DFT results

interstitial O in amorphous Ga-Zn oxide (Ga:Zn = 1:2), at a site where it rests at charge 0 as a peroxide ion, with O bonded to Ga at 1.86 Å, Zn at 2.09 Å, and O bonded to Zn at 1.91 Å, Zn at 2.12 Å by DD-PBE0 (remark: a learned potential made the glass; not checked against measurements, and a related check on crystals missed; one site in one model) => (0/-2) thermodynamic transition level below the conduction band edge 1.86 eV, (0/-2) thermodynamic transition level above the valence band edge 2.12 eV
orthorhombic antimony(III) selenide, hydrogen substituting for selenium (H_Se), on the 4c site with 3 Sb neighbours at a mean 2.87 Å by DD-RSH-CAM (remark: this method missed its lab check) => (+1/-1) thermodynamic transition level below the conduction band edge 0.34 eV
N on O's site in amorphous In-Zn oxide (In:Zn = 5:1), at an O site originally bonded to In at 2.04 Å, In at 2.07 Å, In at 2.11 Å by DD-PBE0 (remark: a learned potential made the glass; not checked against measurements, and a related check on crystals missed; a single hole may be bound too weakly; one site in one model; includes a lasting rearrangement of the glass) => (0/-1) thermodynamic transition level below the conduction band edge 0.18 eV, (0/-1) thermodynamic transition level above the valence band edge 2.30 eV
2H-tungsten disulphide, erbium substituting for tungsten (Er_W) by HSE06 (remark: a charge may not be stable; not checked against measurements; 4f levels left out) => (-2/-3) thermodynamic transition level below the conduction band edge 0.03 eV
Sb_B next to an adsorbed H atom in freestanding single-layer h-BN by r2SCAN+rVV10 with spin–orbit coupling (remark: the conduction band edge is a weakly bound state; such values missed their lab check) => (+1/0) thermodynamic transition level below the conduction band edge 4.17 eV, (0/-1) thermodynamic transition level below the conduction band edge 1.30 eV
interstitial O in a-InGaZnO4 at a reduced density of 5.53 g/cm³, at a site where it rests at charge 0 as a peroxide ion, with O bonded to Zn at 2.00 Å, In at 2.16 Å, and O bonded to Zn at 2.06 Å, Zn at 2.11 Å, In at 2.28 Å by HSE06 (remark: a learned potential made the glass; not checked against measurements, and a related check on crystals missed; a single hole may be bound too weakly; one site in one model; includes a lasting rearrangement of the glass) => (-1/-2) thermodynamic transition level below the conduction band edge 1.34 eV, (-1/-2) thermodynamic transition level above the valence band edge 1.23 eV
interstitial O in amorphous In-Ga-Zn oxide (In:Ga:Zn = 3:2:1), at a site where it rests at charge 0 as a peroxide ion, with O bonded to Ga at 1.88 Å, In at 2.26 Å, and O bonded to In at 2.10 Å, In at 2.24 Å by HSE06 (remark: a learned potential made the glass; not checked against measurements, and a related check on crystals missed; the RPA puts such levels lower in energy; one site in one model) => (0/-2) thermodynamic transition level below the conduction band edge 0.86 eV
chlorine substituting for oxygen in amorphous gallium zinc oxide with Ga:Zn = 1:5, at an O site originally bonded to Zn at 1.82 Å, Zn at 2.05 Å, Zn at 2.12 Å, Zn at 2.18 Å by HSE06 (relaxed in HSE06) (remark: a learned potential made the glass; not checked against measurements; one site in one model; one of its charges may have a lower form; includes a lasting rearrangement of the glass; in a larger cell the conduction band may take its electrons) => (+1/-1) thermodynamic transition level below the conduction band edge -0.66 eV
H interstitial in amorphous In-W-O (In:W = 14:1), mean over sites by DD-PBE0 (remark: a learned potential made the glass; not checked against measurements; single trapped electrons weren't searched, and may be lower in hybrids) => position of the (+1/-1) defect level below the bottom of the conduction band (hydride centres only in the -1 state) -0.88 eV
N on O's site in amorphous Ga-Zn oxide (Ga:Zn = 5:1), at an O site originally bonded to Ga at 1.84 Å, Ga at 1.88 Å, Ga at 1.90 Å by DD-PBE0 (remark: a learned potential made the glass; not checked against measurements, and a related check on crystals missed; one site in one model) => (+1/-1) thermodynamic transition level below the conduction band edge 2.27 eV, (+1/-1) thermodynamic transition level above the valence band edge 2.43 eV
interstitial H in amorphous In-Si-Zn oxide (In:Si:Zn = 3:1:2), mean over samples by HSE06 (relaxed in HSE06) (remark: a learned potential made the glass; not checked against measurements; the RPA puts such levels lower in energy) => level depth EC − ε(+1/-1) with each charge at its own most stable site (charge -1 limited to the hydride form) -0.70 eV
interstitial oxygen in amorphous In2O3, at a site where it rests at charge 0 as a peroxide ion, with O bonded to In at 2.12 Å, In at 2.20 Å, and O bonded to In at 2.17 Å, In at 2.21 Å by HISS (remark: a learned potential made the glass; not checked against measurements, and a related check on crystals missed; one site in one model; includes a lasting rearrangement of the glass) => (0/-2) thermodynamic transition level below the conduction band edge 0.91 eV, (0/-2) thermodynamic transition level above the valence band edge 2.09 eV
interstitial O2 molecule in a-InGaO with In:Ga = 1:5, at a site beside a void where it rests at charge 0 as a triplet O2 molecule, with O bonded to no metal, and O bonded to no metal by HSE06 (relaxed in HSE06) (remark: a learned potential made the glass; not checked against measurements, and a related check on crystals missed; one site in one model) => (0/-1) thermodynamic transition level below the conduction band edge 0.52 eV, (-1/-2) thermodynamic transition level below the conduction band edge 0.97 eV
ferroelectric LN in R3c, #161, interstitial zinc (Zn_i) by DD-RSH-CAM (remark: a lower state may be missing; the guest may have taken a host atom's site; this method missed its lab check) => (+2/+1) thermodynamic transition level below the conduction band edge 0.94 eV
m-hafnium dioxide, selenium substituting for oxygen (Se_O), on the 4e site with 3 Hf + 1 O neighbours at a mean 2.19 Å by HSE06 (remark: a charge may not be stable; the host's gap may be too narrow) => (0/-2) thermodynamic transition level below the conduction band edge 0.05 eV
fluorine substituting for oxygen in amorphous indium gallium zinc oxide (In:Ga:Zn = 2:3:1), at an O site originally bonded to Ga at 1.86 Å, Ga at 2.06 Å, In at 2.20 Å, In at 2.23 Å by HSE06 (relaxed in HSE06) (remark: a learned potential made the glass; not checked against measurements; one site in one model; one of its charges may have a lower form; includes a lasting rearrangement of the glass) => (+1/-1) thermodynamic transition level below the conduction band edge -0.42 eV
O2_i molecule in a-In-Ga-Zn-O at an In:Ga:Zn atomic ratio of 2:1:2, at a site beside a void where it rests at charge 0 as a triplet O2 molecule, with O bonded to no metal, and O bonded to no metal by HSE06 (relaxed in HSE06) (remark: a learned potential made the glass; not checked against measurements, and a related check on crystals missed; one site in one model) => (-1/-2) thermodynamic transition level below the conduction band edge 1.07 eV
H interstitial in amorphous Sn-Zn-O (Sn:Zn = 1:2), 154-atom sample no. 1 by HSE06 (relaxed in HSE06) (remark: a learned potential made the glass; not checked against measurements; the RPA puts such levels lower in energy) => level depth EC − ε(+1/-1) with each charge at its own most stable site (charge -1 limited to the hydride form) -0.74 eV, +1/-1 transition level depth below the conduction band edge, from the global-minimum site of each charge state -0.42 eV
Li adatom on a freestanding 2H-MoTe2 monolayer by dielectric-dependent range-separated hybrid r2SCAN (remark: the defect holds the carrier little better than the perfect sheet does; a charge is only barely stable; such values missed their lab check) => (0/-1) thermodynamic transition level below the conduction band edge 0.10 eV
oxygen vacancy (V_O) in amorphous indium yttrium oxide with In:Y = 5:1, mean over sites by r2SCAN (remark: a learned potential made the glass; not checked against measurements; the RPA puts such levels lower in energy; some of its traps are shallow in r2SCAN, and may ionise in a larger cell; leaves out sites that trap nothing; at some sites another trap is over 1 eV lower) => (+2/0) thermodynamic transition level below the conduction band edge -0.54 eV, Ec − E(+2/0), both charge states taken after any downhill hop -0.65 eV, ε(+2/0) referenced downward from E_CBM, both charge states constrained to one site -0.21 eV
O interstitial in amorphous Ga-Zn-O (Ga:Zn = 2:1), at a site where it rests at charge 0 as a peroxide ion, with O bonded to Ga at 1.95 Å, Zn at 2.03 Å, Ga at 2.03 Å, and O bonded to Ga at 1.99 Å, Zn at 2.22 Å by HSE06 (remark: a learned potential made the glass; not checked against measurements, and a related check on crystals missed; a single hole may be bound too weakly; one site in one model; a lower form of another sort isn't counted) => (0/-1) thermodynamic transition level below the conduction band edge 1.13 eV, (0/-1) thermodynamic transition level above the valence band edge 2.02 eV
interstitial H in amorphous In-Si oxide (In:Si = 14:1), 152-atom sample no. 3 by r2SCAN (remark: a learned potential made the glass; not checked against measurements; the RPA puts such levels lower in energy; the trap may ionise in a larger cell) => +1/-1 transition level depth below the conduction band edge, from the global-minimum site of each charge state -1.01 eV
H at an O vacancy site in amorphous In Sn oxide with In and Sn in the atomic ratio 9:1, mean over sites by HSE06 (relaxed in HSE06) (remark: a learned potential made the glass; not checked against measurements; the RPA puts such levels lower in energy; some of its traps are shallow in r2SCAN, and may ionise in a larger cell; leaves out sites that trap nothing; at some sites another trap is over 1 eV lower) => (+1/-1) thermodynamic transition level below the conduction band edge -1.55 eV, Ec − E(+1/-1), both charge states taken after any downhill hop -1.59 eV
amorphous indium gallium zinc oxide (In:Ga:Zn = 4:1:1 in atomic ratio) with interstitial oxygen, at a site where it rests at charge 0 as a peroxide ion, with O bonded to Zn at 2.08 Å, In at 2.16 Å, and O bonded to In at 2.18 Å, In at 2.31 Å, Zn at 2.36 Å by HISS (remark: a learned potential made the glass; not checked against measurements, and a related check on crystals missed; one site in one model) => (0/-2) thermodynamic transition level below the conduction band edge 0.96 eV
vacant O site in amorphous In–Sn–Zn oxide (In:Sn:Zn = 4:1:1), mean over sites by HSE06 (relaxed in HSE06) (remark: a learned potential made the glass; not checked against measurements; the RPA puts such levels lower in energy; some of its traps are shallow in r2SCAN, and may ionise in a larger cell; leaves out sites that trap nothing; at some sites another trap is over 1 eV lower) => (+2/0) thermodynamic transition level below the conduction band edge -0.63 eV, Ec − E(+2/0), both charge states taken after any downhill hop -0.80 eV, ε(+2/0) referenced downward from E_CBM, both charge states constrained to one site -0.26 eV
amorphous indium gallium zinc oxide (In:Ga:Zn = 10:1:1 in atomic ratio) with interstitial oxygen, at a site where it rests at charge 0 as a peroxide ion, with O bonded to In at 2.17 Å, In at 2.21 Å, and O bonded to In at 2.16 Å, In at 2.24 Å by HISS (remark: a learned potential made the glass; not checked against measurements, and a related check on crystals missed; one site in one model; includes a lasting rearrangement of the glass) => (0/-2) thermodynamic transition level below the conduction band edge 0.68 eV, (0/-2) thermodynamic transition level above the valence band edge 2.26 eV
rhombohedral molybdenum(IV) sulfide, ruthenium substituting for molybdenum (Ru_Mo) by DD-RSH-CAM (remark: less sure for a partly filled d or f shell; a lower state may be missing) => (0/-1) thermodynamic transition level below the conduction band edge 0.30 eV
interstitial H in amorphous In-W oxide (In:W = 5:1), 165-atom sample no. 1 by r2SCAN (remark: a learned potential made the glass; not checked against measurements; the RPA puts such levels lower in energy) => level depth EC − ε(+1/-1) with each charge at its own most stable site (charge -1 limited to the hydride form) -0.85 eV, +1/-1 transition level depth below the conduction band edge, from the global-minimum site of each charge state -0.34 eV
amorphous indium gallium zinc oxide (In:Ga:Zn = 1:2:1 in atomic ratio) with interstitial oxygen, at a site where it rests at charge 0 as a peroxide ion, with O bonded to In at 2.11 Å, In at 2.21 Å, and O bonded to Zn at 2.03 Å, Zn at 2.21 Å, In at 2.25 Å by HSE06 (relaxed in HSE06) (remark: a learned potential made the glass; not checked against measurements, and a related check on crystals missed; one site in one model) => (0/-1) thermodynamic transition level below the conduction band edge 0.15 eV, (-1/-2) thermodynamic transition level below the conduction band edge 1.44 eV, (0/-2) thermodynamic transition level above the valence band edge 2.03 eV, (0/-1) thermodynamic transition level above the valence band edge 2.67 eV, (-1/-2) thermodynamic transition level above the valence band edge 1.38 eV
amorphous indium gallium magnesium oxide (In:Ga:Mg = 1:1:1 in atomic ratio) with interstitial hydrogen, 154-atom sample no. 3 by HISS (remark: a learned potential made the glass; not checked against measurements) => level depth EC − ε(+1/-1) with each charge at its own most stable site (charge -1 limited to the hydride form) -0.24 eV, +1/-1 transition level depth below the conduction band edge, from the global-minimum site of each charge state -0.05 eV
amorphous indium gallium zinc oxide (In:Ga:Zn = 1:4:1 in atomic ratio) with interstitial oxygen, at a site where it rests at charge 0 as a peroxide ion, with O bonded to Ga at 1.92 Å, Ga at 1.95 Å, and O bonded to Ga at 2.03 Å, Zn at 2.06 Å by HISS (remark: a learned potential made the glass; not checked against measurements, and a related check on crystals missed; one site in one model; includes a lasting rearrangement of the glass) => (0/-2) thermodynamic transition level below the conduction band edge 1.65 eV, (0/-2) thermodynamic transition level above the valence band edge 2.35 eV
ordered Ge0.25Si0.75 in P-4m2, #115, iodine substituting for germanium (I_Ge), an ordered alloy by DD-RSH-CAM (remark: this method missed its lab check) => (+1/0) thermodynamic transition level below the conduction band edge 0.06 eV